* K2HgSnTe4 (I-42m): r2SCAN+rVV10 calculated bandgap energy 0.68 eV
* CaTe2 (I4/mcm): r2SCAN+rVV10 calculated bandgap energy 0.30 eV
* Tl₂PaF₇ (C2/c): DFT-HSE06 calculated bandgap energy 4.44 eV
* Y2Pa2Se7 (Imm2): DFT-HSE06 calculated bandgap energy 0.46 eV
* ordered La₃Mg₀.₅Zn₀.₅ (I4/mmm): DFT-r2SCAN calculated bandgap energy 0.00 eV
* LiPbAuSe₂ (P2/c): r2SCAN+rVV10 calculated bandgap energy 0.69 eV
* K₄Tm₃ScSe₈ (R3̄m): DFT-HSE06 (remark: 4f levels left out) calculated bandgap energy 2.59 eV
* RbTlPuF₆ (P3̄1c): DFT-HSE06 calculated bandgap energy 3.87 eV